Calculated properties

triclinic Ge6H16O4P2 (space group No. 2) by GAM (remark: doubtful: it includes the strain energy of another functional's geometry) → formation energy -0.29 eV per atom